With r²SCAN, we obtain for wurtzite-type AlN with magnesium substituted on 16.7% and tin on 16.7% of the cation sites (stress-free, one quasi-random Al32Mg8Sn8N48 cell) (remark: not checked against measurements) a cell parameter a of 3.213 Å and a c-axis lattice constant of 5.143 Å.

Calculations on a 3-atom Ir cluster on α-cristobalite SiO2(101) with 4.9 F per nm² (lowest form found, unreacted with the surface) with r2SCAN+rVV10 (remark: this method missed its lab check; an atom lies within the surface; rests on an intact structure that is metastable against reacting with the surface) yield an energy released per atom when isolated adatoms aggregate into the cluster (positive if exothermic) of 2.29 eV and an adatom detachment energy (one atom, final state an isolated adatom) of 3.53 eV.

With optB88-vdW//rev-vdW-DF2, we obtain for Mo(CH₂CHCH₂)(ads) → Mo(CH₂CHCH)(ads) + H(ads) on the Mo(110) surface (remark: this method puts whole depositions too far uphill) a reaction energy for separately adsorbed reactants and products of -0.23 eV.

Calculations on GaAs:Si (F-43m, N_Si = 8.1×10²⁰ cm⁻³, 3.7% of Ga sites) (periodic array of neutral dopants, at the undoped r2SCAN lattice, no spin-orbit coupling) with HSE06 on r2SCAN geometries (remark: not checked against measurements; the sampled k-points may miss some valleys) yield a penetration of the Fermi level into the conduction band of the impurity-free host with as many electrons in a uniform positive background of 0.777 eV.

Calculations on Ca₃Sn₂O₇ (Ruddlesden-Popper) (stress-free, space group Cmc21, the ideal Ruddlesden-Popper cell's axes a ≤ b, single domain at 0 K and fixed strain) with r2SCAN+rVV10 with PBEsol's Born charges and ε∞ (remark: not checked against measurements) yield a c-axis relative permittivity between −1 and +1 MV/cm of 13.4, an induced polarization along c at 1 MV/cm of 1.09 μC/cm2 and a volumetric capacitive energy density at 1 MV cm⁻¹ along c of 0.55 J/cm³.

With optB88-vdW//rev-vdW-DF2, we obtain for Al(C₂H₅)Cl(ads) → Al(C₂H₅)(ads) + Cl(ads) on CoAl(110) with mixed Al/Co termination (remark: this method puts whole depositions too far uphill) a reaction energy for separately adsorbed reactants and products of -0.18 eV.

With RPBE, we obtain for an O vacancy near the interface of amorphous Al2O3 on β-Ga2O3(-201) (1.1 Å into the amorphous Al2O3 from interface 1, total charge 0, reaction: the O vacancy + H2 → 2 H on its cations) (remark: one path at one site in one model; not checked against measurements) an activation barrier in the forward direction of 0.47 eV, a reverse energy barrier of 2.33 eV and an energy of reaction (final minus initial state) of -1.87 eV.

With r²SCAN, we obtain for Au (Fm3̄m) (in shear on (110) along [1-10], other stresses relaxed) a strain along the plane normal under 1.4% shear of 0.0 %, a strain along the plane normal under 3.5% shear of -0.1 %, a strain along the plane normal under 7% shear of -0.6 %, a strain along the plane normal under 10.5% shear of -1.3 %, a strain along the plane normal under 12.2% shear of -1.8 % and a strain along the plane normal under 14% shear of -2.2 %.